DFT results

When a Mg-on-Bi substitution (3-fold site) in Bi4As3 (R-3m, no. 166) (1 in 16) is calculated with r2SCAN+SOC (remark: doubtful: it includes the strain energy of another functional's geometry), the substitution energy is -0.82 eV.

When a C-on-N substitution (next to 3 Hf and 3 V) in HfV3Ga2N2 (P3m1, no. 156) (1 in 8) is calculated with DFT-r2SCAN (remark: doubtful: the cell isn't fully relaxed), the substitution energy is 0.99 eV.